{"compound": "L21 HfNi2Sn (110) surface", "system": "8.8 Å thin film", "method": "r2SCAN+rVV10", "calculated VBM–CBM gap [eV]": 0.0, "experimental value": "bulk HfNi2Sn (Heusler, Fm-3m): band gap = 0 eV (a metal, no gap)"}
{"compound": "CoSn8 (10-10) surface", "space_group": "P-62m", "system": "6.9 Å thin film", "method": "HSE06", "calculated VBM–CBM gap [eV]": 0.0}